Simulation summary

When Ca$_{4}$CuNi$_{3}$Si$_{8}$ [C2/m] is calculated with PET-OMat-S (machine-learned potential), the bulk modulus is 78 GPa. When Co$_{3}$Ga$_{2}$Al [P4/mmm] is calculated with PET-OMat-S (machine-learned potential), the bulk modulus is 172 GPa. We ran DFT-PBEsol on CrPd$_{8}$ [I4/mmm] (remark: not the ground state) and found that its bulk modulus is 198 GPa. When CuAuAl$_{2}$Se$_{4}$ [I$\bar{4}$] is calculated with DFT-PBEsol, the bulk modulus is 71 GPa.